First-principles data

Task: estimate the DFT-PBEsol result for Hf3NbC3N in Amm2.
Answer: formation energy -1.2 eV per atom

Task: estimate the DFT-HSE06 result for Ba6NiAu in P-31c (+0.75% shear strain between [1-100] and [0001]).
Answer: mean density of states in a window of roughly ±0.4 eV centred on EF 0.762 states/eV per atom, E_strained − E_unstrained 0.064 meV/atom and shearing stress 0.055 GPa

Task: estimate the DFT-r2SCAN result for PdCo2PtGe2 in Amm2 (at 3 GPa).
Answer: volume 14 Å^3/atom

Task: estimate the DFT-r2SCAN result for TiPdGe in P-6m2.
Answer: formation energy -0.7 eV per atom

Q: What does PET-OMAD-S (machine-learned potential) give for Ge3SiC in Ima2?
A: The formation energy is 0.5 eV per atom.

Task: estimate the rev-vdW-DF2 result for La2S2Te in R3m.
Answer: crystallographic density Dx 4.946 g/cc, average nearest-neighbor distance 2.944 Å, lattice parameter a 4.417 Å and average distance from the La site to its 6 nearest neighbors 3.014 Å

Q: What does SevenNet-0 (machine-learned potential) give for Ti6Mn5Al in Immm?
A: The minimum optical phonon frequency ω_min at the Γ point (imaginary modes negative) is 103.9 cm⁻¹.

Task: estimate the PET-OMat-S (machine-learned potential) result for Cr5W2 in I4/mmm.
Answer: volume 13 Å^3/atom

Task: estimate the DFT-HSE06 result for LaN2 in Fm-3m.
Answer: formation energy 0.9 eV per atom

Task: estimate the ωB97X result for chalcopyrite MgSnSb2.
Answer: volume 35 Å^3/atom

Task: estimate the DFT-PBEsol result for zinc blende SiSn.
Answer: median energy of optical transitions 2.941 eV and relative total energy (P3m1 phase taken as zero) -7.69 meV/atom

Q: What does v2-sregTM give for NbMo2S3Se3 in P3m1?
A: The mean density of states in a window of roughly ±0.2 eV centred on EF is 0.313 states/eV per atom.

Q: What does SCAN give for La3LuSc2O9 in P3m1?
A: The effective mass of electrons is 1.76 m₀.

Task: estimate the DFT-PBEsol result for Ca6CrSO7 in F-43m (remark: doubtful: the average over energy may be far from the value at the Fermi level itself, and can even change the other way).
Answer: mean density of states in a window of roughly ±0.4 eV centred on EF 0.272 states/eV per atom

Q: What does SevenNet-l3i5 (machine-learned potential) give for Rb2CuAuCl2Br4 in I4/mmm (at 0.5 GPa)?
A: The volume is 31 Å^3/atom.

Q: What does DFT-PBEsol give for Fe2Co5Ni2Si in P4/mmm?
A: The volume is 10 Å^3/atom.

Q: What does rev-vdW-DF2 give for CClF3 in Cmc2_1?
A: The calculated smallest direct gap is 6.542 eV.

Q: What does DFT-PBEsol give for MnRu4Si3 in I4/mmm (on the lattice of MnRu4Ge3)?
A: The net magnetic moment μ is 0.0 μB/atom.

Q: What does DFT-r2SCAN give for PbCd2ZnSe4 in P1 (Cm order with 54% unlike pairs)?
A: The volume is 28 Å^3/atom.

Q: What does DFT-PBEsol give for TiV2NbO8 in P2/m (at 5 GPa)?
A: The volume is 10 Å^3/atom.

Task: estimate the DFT-r2SCAN result for Mo6MnFeAl4C4 in Cm (+1.6% uniaxial strain along [010]).
Answer: mean density of states in a window of roughly ±0.4 eV centred on EF 0.455 states/eV per atom, electron spin polarization in an energy window around EF -17.59 %, highest spin magnetic moment among all atomic sites 2.261 μB, E_strained − E_unstrained 2.774 meV/atom and σ_uniaxial (tensile > 0) 4.227 GPa

Task: estimate the DFT-r2SCAN result for Ti3Ir2NiGa2Al in Amm2.
Answer: lattice parameter a 3.012 Å, b-axis length 12.35 Å, c-axis lattice parameter 7.076 Å, crystallographic density Dx 9.505 g/cc and average nearest-neighbor distance 2.541 Å

Task: estimate the r²SCAN+D4 result for C4H11NO2 in P2_1/c.
Answer: directionally averaged hole effective mass (harmonic mean) 1.673 m₀

Q: What does PET-MAD-S 1.6 (machine-learned potential) give for Ba3Si2Ge2 in Immm (remark: without LO-TO splitting)?
A: The highest Γ-point phonon frequency is 390 cm⁻¹.

Q: What does MACE-MPA-0 (machine-learned potential) give for Mn2Ir3Zn in P4/mmm (remark: not the ground state)?
A: The shear modulus (VRH average) is 86.99 GPa, the Hill Young's modulus EH is 226.7 GPa, the C11 is 331.8 GPa, the C12 is 36.22 GPa, the C13 is 193.3 GPa and the C33 is 293.4 GPa.

Q: What does MACE-MPA-0 (machine-learned potential) give for In2GaSbAs4 in I-42m?
A: The C44 is 10.41 GPa, the Poisson's ratio νH in the Hill approximation is 0.422, the isotropic aggregate VP is 3.331 km s⁻¹, the transverse wave speed cT in a polycrystalline solid is 1.222 km s⁻¹ and the Debye temperature from elastic wave velocities is 133.7 K.

Q: What does MACE-MPA-0 (machine-learned potential) give for α-quartz SiO2 in P3_221 (+3.6% shear strain between [11-20] and [0001])?
A: The E_strained − E_unstrained is 2.829 meV/atom and the shearing stress is 1.870 GPa.

Task: estimate the DFT-r2SCAN result for Hf2TiSiO8 in P2/m (at 3 GPa).
Answer: volume 11 Å^3/atom

Q: What does DFT-r2SCAN give for Ag2PdSn in P3m1 (remark: doubtful)?
A: The mean Fermi velocity ⟨vF⟩ is 8.300 10⁵ m/s.

Q: What does DFT-PBEsol give for SrHgF4 in Cmcm?
A: The calculated band gap is 1.6 eV.

Q: What does SevenNet-0 (machine-learned potential) give for V2MoPb in Ama2?
A: The minimum optical phonon frequency ω_min at the Γ point (imaginary modes negative) is 51.28 cm⁻¹.

Q: What does PET-OMat-S (machine-learned potential) give for Ni2GeS4 in Fd-3m (+1.5% biaxial strain in the (001) plane)?
A: The E_strained − E_unstrained is 0.888 meV/atom and the mean in-plane normal stress in the tension-positive convention is 0.617 GPa.